PET-OMat-S (machine-learned potential) run on pyrite-type MgSe2 (Pa-3) finished: ΔE relative to Pnnm = -29.02 meV per atom
rev-vdW-DF2 run on indium(II) sulfide (I4/mmm, #139) finished: ΔE relative to Pnnm = 18.89 meV per atom
WC run on Pt2B (P6_3/mmc, #194) (remark: doubtful: it includes the strain energy of another functional's geometry) finished: ΔE relative to Pnnm = 57.92 meV per atom
HSE06 run on plumbic oxide (Pnma, #62) finished: ΔE relative to Pnnm = 93.65 meV per atom